Nb migration by the vacancy mechanism in fluorite-type CoSi2 in Fm-3m (path: the lowest for long-range travel, on Co's site, paired with a vacancy of Co) was studied in PBEsol (remark: a rival form or path lies close; not checked against measurements), where its migration energy Em at ΔV/V0 = -1.5% (hydrostatic) equals 2.635 eV, its migration energy Em at ΔV/V0 = +1.5% (hydrostatic) equals 2.445 eV, its migration energy at -2% biaxial strain in the (001) plane for the most favorable orientation equals 2.385 eV, its migration energy at +2% biaxial strain in the (001) plane for the most favorable orientation equals 2.346 eV, its Em under [100] uniaxial stress at -1% strain (most favourable orientation) equals 2.506 eV and its Em under [100] uniaxial stress at +1% strain (most favourable orientation) equals 2.442 eV.
Diffusion of the S_N-V_N complex in beta-Si3N4 (path: the lowest for long-range travel, charge +2) was studied in r2SCAN (remark: a rival form or path lies close; not checked against measurements), where its migration energy Em at ΔV/V0 = -1.5% (hydrostatic) equals 5.317 eV, its migration energy Em at ΔV/V0 = +1.5% (hydrostatic) equals 5.200 eV, its migration energy at +2% biaxial strain in the (001) plane equals 4.805 eV, its Em under [100] uniaxial stress at -1% strain (most favourable orientation) equals 5.167 eV and its Em under [100] uniaxial stress at +1% strain (most favourable orientation) equals 5.083 eV.
Ag_i diffusion in alpha-Al2O3 (path: the lowest for long-range travel within one plane, charge +1) was studied in r2SCAN (remark: a rival form or path lies close; not checked against measurements), where its migration energy Em at ΔV/V0 = -1.5% (hydrostatic) equals 1.493 eV, its migration energy Em at ΔV/V0 = +1.5% (hydrostatic) equals 1.499 eV, its migration energy at -2% biaxial strain in the (001) plane equals 1.517 eV, its migration energy at +2% biaxial strain in the (001) plane equals 1.371 eV, its Em under [100] uniaxial stress at -1% strain (most favourable orientation) equals 1.434 eV and its Em under [100] uniaxial stress at +1% strain (most favourable orientation) equals 1.413 eV.
Interstitial vanadium diffusion in 4H-SiC in P6_3mc (path: the lowest for long-range travel within one plane, charge +2) was studied in r2SCAN (remark: the supercell may bias an open shell's anisotropy; not checked against measurements), where its migration energy Em at ΔV/V0 = -1.5% (hydrostatic) equals 3.462 eV, its migration energy Em at ΔV/V0 = +1.5% (hydrostatic) equals 3.258 eV, its migration energy at -2% biaxial strain in the (001) plane equals 3.199 eV, its migration energy at +2% biaxial strain in the (001) plane equals 3.427 eV, its Em under [100] uniaxial stress at -1% strain (most favourable orientation) equals 3.290 eV and its Em under [100] uniaxial stress at +1% strain (most favourable orientation) equals 3.340 eV.
Within r2SCAN, As_i diffusion in monoclinic HfZrO4 in Pc (an ordered alloy, path: the lowest for long-range travel along one line, charge -1) (remark: a rival form or path lies close; not checked against measurements) is found to have a migration energy Em at ΔV/V0 = -1.5% (hydrostatic) of 0.576 eV, a migration energy Em at ΔV/V0 = +1.5% (hydrostatic) of 0.695 eV, an Em under [100] uniaxial stress at -1% strain of 0.643 eV and an Em under [100] uniaxial stress at +1% strain of 0.635 eV.
Within RPBE, Co vacancy (V_Co) diffusion in hcp Co (path: a nearest-neighbour hop in the basal plane) (remark: this method missed its lab check) is found to have a migration energy Em at ΔV/V0 = -1.5% (hydrostatic) of 0.868 eV, a migration energy Em at ΔV/V0 = +1.5% (hydrostatic) of 0.808 eV, a migration energy at -2% biaxial strain in the (001) plane of 0.883 eV, a migration energy at +2% biaxial strain in the (001) plane of 0.765 eV, an Em under [100] uniaxial stress at -1% strain (most favourable orientation) of 0.794 eV and an Em under [100] uniaxial stress at +1% strain (most favourable orientation) of 0.801 eV.
Within PBEsol, F migration by the interstitial mechanism in rock-salt ZrN in Fm-3m (path: the lowest for long-range travel) (remark: not checked against measurements) is found to have a migration energy Em at ΔV/V0 = -1.5% (hydrostatic) of 1.961 eV, a migration energy Em at ΔV/V0 = +1.5% (hydrostatic) of 1.761 eV, a migration energy at -2% biaxial strain in the (001) plane for the most favorable orientation of 1.674 eV, a migration energy at +2% biaxial strain in the (001) plane for the most favorable orientation of 1.190 eV, an Em under [100] uniaxial stress at -1% strain (most favourable orientation) of 1.663 eV and an Em under [100] uniaxial stress at +1% strain (most favourable orientation) of 1.680 eV.
Within r2SCAN, Ni migration by the interstitial mechanism in monoclinic ZrO2 in P21/c (path: the lowest for long-range travel within one plane, charge 0) (remark: not checked against measurements) is found to have a migration energy Em at ΔV/V0 = -1.5% (hydrostatic) of 1.814 eV, a migration energy Em at ΔV/V0 = +1.5% (hydrostatic) of 1.562 eV, a migration energy at -2% biaxial strain in the (001) plane of 1.853 eV, a migration energy at +2% biaxial strain in the (001) plane of 1.492 eV, an Em under [100] uniaxial stress at -1% strain of 1.758 eV and an Em under [100] uniaxial stress at +1% strain of 1.627 eV.
Within r2SCAN, Mg_i diffusion in Ge-I (path: the lowest for long-range travel, charge +2) (remark: this method missed its lab check) is found to have a migration energy Em at ΔV/V0 = -1.5% (hydrostatic) of 0.817 eV, a migration energy Em at ΔV/V0 = +1.5% (hydrostatic) of 0.744 eV, a migration energy at -2% biaxial strain in the (001) plane for the most favorable orientation of 0.842 eV, a migration energy at +2% biaxial strain in the (001) plane for the most favorable orientation of 0.716 eV, an Em under [110] uniaxial stress at -1% strain (most favourable orientation) of 0.778 eV and an Em under [110] uniaxial stress at +1% strain (most favourable orientation) of 0.749 eV.
Diffusion of the In_Mg-V_Mg complex in periclase (MgO) (path: the lowest for long-range travel, charge -1) was studied in r2SCAN (remark: a rival form or path lies close; not checked against measurements), where its migration energy Em at ΔV/V0 = -1.5% (hydrostatic) equals 2.369 eV, its migration energy Em at ΔV/V0 = +1.5% (hydrostatic) equals 2.285 eV, its migration energy at -2% biaxial strain in the (001) plane for the most favorable orientation equals 2.304 eV, its migration energy at +2% biaxial strain in the (001) plane for the most favorable orientation equals 2.113 eV, its Em under [110] uniaxial stress at -1% strain (most favourable orientation) equals 2.283 eV and its Em under [110] uniaxial stress at +1% strain (most favourable orientation) equals 2.166 eV.
Within r2SCAN, Be migration by the vacancy mechanism in beta-Ga2O3 in C2/m (path: the lowest for long-range travel along one line, on Ga's site, paired with a vacancy of Ga, charge -4) (remark: the pair may not be bound; a rival form or path lies close; not checked against measurements) is found to have a migration energy Em at ΔV/V0 = -1.5% (hydrostatic) of 1.672 eV, a migration energy Em at ΔV/V0 = +1.5% (hydrostatic) of 1.623 eV, a migration energy at -2% biaxial strain in the (001) plane of 1.447 eV, a migration energy at +2% biaxial strain in the (001) plane of 1.718 eV, an Em under [100] uniaxial stress at -1% strain of 1.594 eV and an Em under [100] uniaxial stress at +1% strain of 1.703 eV.
Within r2SCAN, Sn_i diffusion in ferroelectric orthorhombic HfO2 (path: the lowest for long-range travel along one line, charge +4) (remark: depends on the cell's size; not checked against measurements) is found to have a migration energy Em at ΔV/V0 = -1.5% (hydrostatic) of 2.551 eV, a migration energy Em at ΔV/V0 = +1.5% (hydrostatic) of 2.626 eV, a migration energy at -2% biaxial strain in the (001) plane of 2.447 eV, a migration energy at +2% biaxial strain in the (001) plane of 2.618 eV, an Em under [100] uniaxial stress at -1% strain of 2.571 eV and an Em under [100] uniaxial stress at +1% strain of 2.608 eV.
H migration by the interstitial mechanism in zinc-blende GaP in F-43m (path: the lowest for long-range travel, charge -1) was studied in r2SCAN (remark: not checked against measurements), where its migration energy Em at ΔV/V0 = -1.5% (hydrostatic) equals 0.937 eV, its migration energy Em at ΔV/V0 = +1.5% (hydrostatic) equals 0.944 eV, its migration energy at -2% biaxial strain in the (001) plane for the most favorable orientation equals 0.876 eV and its Em under [110] uniaxial stress at -1% strain (most favourable orientation) equals 0.919 eV.
Within PBEsol, Sn migration by the vacancy mechanism in Ta in Im-3m (path: the lowest for long-range travel, on Ta's site, paired with a vacancy of Ta) (remark: a rival form or path lies close; this method missed its lab check) is found to have a migration energy Em at ΔV/V0 = -1.5% (hydrostatic) of 0.991 eV, a migration energy Em at ΔV/V0 = +1.5% (hydrostatic) of 0.978 eV, a migration energy at -2% biaxial strain in the (110) plane for the most favorable orientation of 0.917 eV, a migration energy at +2% biaxial strain in the (110) plane for the most favorable orientation of 0.847 eV, an Em under [100] uniaxial stress at -1% strain (most favourable orientation) of 0.977 eV and an Em under [100] uniaxial stress at +1% strain (most favourable orientation) of 0.970 eV.
Within PBEsol, Ta migration by the vacancy mechanism in hcp Ru in P63/mmc (path: the lowest for long-range travel, on Ru's site, paired with a vacancy of Ru) (remark: a rival form or path lies close; this method missed its lab check) is found to have a migration energy Em at ΔV/V0 = -1.5% (hydrostatic) of 2.576 eV, a migration energy Em at ΔV/V0 = +1.5% (hydrostatic) of 2.396 eV, a migration energy at -2% biaxial strain in the (001) plane of 2.603 eV, a migration energy at +2% biaxial strain in the (001) plane of 2.315 eV, an Em under [100] uniaxial stress at -1% strain (most favourable orientation) of 2.451 eV and an Em under [100] uniaxial stress at +1% strain (most favourable orientation) of 2.416 eV.
Au_i diffusion in w-AlN (path: the lowest for long-range travel within one plane, charge +1) was studied in r2SCAN (remark: not checked against measurements), where its migration energy Em at ΔV/V0 = -1.5% (hydrostatic) equals 1.285 eV, its migration energy Em at ΔV/V0 = +1.5% (hydrostatic) equals 1.207 eV, its migration energy at -2% biaxial strain in the (001) plane equals 1.398 eV, its migration energy at +2% biaxial strain in the (001) plane equals 1.114 eV, its Em under [100] uniaxial stress at -1% strain (most favourable orientation) equals 1.297 eV and its Em under [100] uniaxial stress at +1% strain (most favourable orientation) equals 1.235 eV.
N migration by the vacancy mechanism in bixbyite In2O3 in Ia-3 (path: the lowest for long-range travel, on O's site, paired with a vacancy of O, charge +1) was studied in r2SCAN (remark: a rival form or path lies close; not checked against measurements), where its migration energy Em at ΔV/V0 = -1.5% (hydrostatic) equals 1.726 eV, its migration energy Em at ΔV/V0 = +1.5% (hydrostatic) equals 1.594 eV, its migration energy at -2% biaxial strain in the (001) plane for the most favorable orientation equals 1.703 eV, its migration energy at +2% biaxial strain in the (001) plane for the most favorable orientation equals 1.511 eV, its Em under [110] uniaxial stress at -1% strain (most favourable orientation) equals 1.665 eV and its Em under [110] uniaxial stress at +1% strain (most favourable orientation) equals 1.626 eV.
Co migration by the interstitial mechanism in hexagonal La2O3 in P-3m1 (path: the lowest for long-range travel within one plane, charge 0) was studied in r2SCAN (remark: a rival form or path lies close; the supercell may bias an open shell's anisotropy; not checked against measurements), where its migration energy Em at ΔV/V0 = -1.5% (hydrostatic) equals 0.570 eV, its migration energy Em at ΔV/V0 = +1.5% (hydrostatic) equals 0.648 eV, its migration energy at -2% biaxial strain in the (001) plane equals 0.286 eV, its migration energy at +2% biaxial strain in the (001) plane equals 0.882 eV, its Em under [100] uniaxial stress at -1% strain (most favourable orientation) equals 0.563 eV and its Em under [100] uniaxial stress at +1% strain (most favourable orientation) equals 0.652 eV.
Ga migration by the vacancy mechanism in θ-TaN in P-6m2 (path: the lowest for long-range travel within one plane, on Ta's site, paired with a vacancy of Ta) was studied in PBEsol (remark: a rival form or path lies close; a doubtful electronic state; not checked against measurements), where its migration energy Em at ΔV/V0 = -1.5% (hydrostatic) equals 3.229 eV, its migration energy Em at ΔV/V0 = +1.5% (hydrostatic) equals 2.975 eV, its migration energy at -2% biaxial strain in the (001) plane equals 3.268 eV, its migration energy at +2% biaxial strain in the (001) plane equals 2.861 eV, its Em under [100] uniaxial stress at -1% strain (most favourable orientation) equals 3.114 eV and its Em under [100] uniaxial stress at +1% strain (most favourable orientation) equals 3.061 eV.
Within r2SCAN, Ru_i diffusion in cubic BN (path: the lowest for long-range travel, charge +2) (remark: not checked against measurements) is found to have a migration energy Em at ΔV/V0 = -1.5% (hydrostatic) of 3.605 eV, a migration energy Em at ΔV/V0 = +1.5% (hydrostatic) of 3.721 eV, a migration energy at -2% biaxial strain in the (001) plane for the most favorable orientation of 3.407 eV, a migration energy at +2% biaxial strain in the (001) plane for the most favorable orientation of 3.573 eV, an Em under [110] uniaxial stress at -1% strain (most favourable orientation) of 3.750 eV and an Em under [110] uniaxial stress at +1% strain (most favourable orientation) of 3.754 eV.
Diffusion of the Si_Mo-V_Mo complex in cubic Mo in Im-3m (path: the lowest for long-range travel) was studied in PBEsol (remark: a rival form or path lies close; this method missed its lab check), where its migration energy Em at ΔV/V0 = -1.5% (hydrostatic) equals 1.290 eV, its migration energy Em at ΔV/V0 = +1.5% (hydrostatic) equals 1.309 eV, its migration energy at -2% biaxial strain in the (110) plane for the most favorable orientation equals 1.151 eV, its migration energy at +2% biaxial strain in the (110) plane for the most favorable orientation equals 1.186 eV, its Em under [100] uniaxial stress at -1% strain (most favourable orientation) equals 1.279 eV and its Em under [100] uniaxial stress at +1% strain (most favourable orientation) equals 1.280 eV.
Diffusion of the In_Ti-V_Ti complex in C54-TiSi2 (path: the lowest for long-range travel along one line) was studied in PBEsol (remark: a rival form or path lies close; not checked against measurements), where its migration energy Em at ΔV/V0 = -1.5% (hydrostatic) equals 4.252 eV, its migration energy Em at ΔV/V0 = +1.5% (hydrostatic) equals 4.002 eV, its migration energy at -2% biaxial strain in the (001) plane equals 4.373 eV, its migration energy at +2% biaxial strain in the (001) plane equals 3.779 eV, its Em under [100] uniaxial stress at -1% strain equals 4.176 eV and its Em under [100] uniaxial stress at +1% strain equals 4.058 eV.
Within r2SCAN, Fe migration by the vacancy mechanism in wurtzite GaN in P63mc (path: the lowest for long-range travel within one plane, on Ga's site, paired with a vacancy of Ga, charge -3) (remark: a rival form or path lies close; the supercell may bias an open shell's anisotropy; not checked against measurements) is found to have a migration energy Em at ΔV/V0 = -1.5% (hydrostatic) of 1.993 eV, a migration energy Em at ΔV/V0 = +1.5% (hydrostatic) of 2.096 eV, a migration energy at -2% biaxial strain in the (001) plane of 1.818 eV, a migration energy at +2% biaxial strain in the (001) plane of 2.247 eV, an Em under [100] uniaxial stress at -1% strain (most favourable orientation) of 1.923 eV and an Em under [100] uniaxial stress at +1% strain (most favourable orientation) of 2.037 eV.
Within r2SCAN, Ar_i diffusion in zinc-blende SiGe (an ordered alloy, path: the lowest for long-range travel, charge 0) (remark: not checked against measurements) is found to have a migration energy Em at ΔV/V0 = -1.5% (hydrostatic) of 1.382 eV, a migration energy Em at ΔV/V0 = +1.5% (hydrostatic) of 1.356 eV, a migration energy at -2% biaxial strain in the (001) plane for the most favorable orientation of 1.380 eV, a migration energy at +2% biaxial strain in the (001) plane for the most favorable orientation of 1.335 eV, an Em under [110] uniaxial stress at -1% strain (most favourable orientation) of 1.301 eV and an Em under [110] uniaxial stress at +1% strain (most favourable orientation) of 1.290 eV.